| Crystal | Symmetry | Functional | Transport spin polarization (negative if minority spins dominate) [%] | v_F (rms) [10⁵ m/s] | Lowest Drude plasma frequency in any crystal direction [eV] | ρλ product [10⁻¹⁶ Ω m²] | Product of bulk resistivity and mean free path along the most favourable axis [10⁻¹⁶ Ω m²] | Worst-axis ρλ product [10⁻¹⁶ Ω m²] |
|---|---|---|---|---|---|---|---|---|
| YRh2Si | R-3m | r2SCAN+rVV10 | 0.0 | 4.24 | 2.52 | 16.9 | 8.7 | 31.6 |